DFT results

Ag3GaIn2Se6 in C2 | r2SCAN+rVV10 and r2SCAN (remark: signs depend on the cell's orientation) | d34: 20.5 pC/N | d36: 0.0 pC/N
CrS2 in R3m | r2SCAN+rVV10 | average second-order on-site IFC of Cr atoms: 290 N/m | average second-order on-site IFC of S atoms: 172 N/m